According to hybrid DFT (HSE06), Sn2CaGe2O9 (C2) has an average nearest-neighbor distance around Ge (CN = 4) of 1.813 Å and an average nearest-neighbor distance around Sn (CN = 4) of 1.955 Å.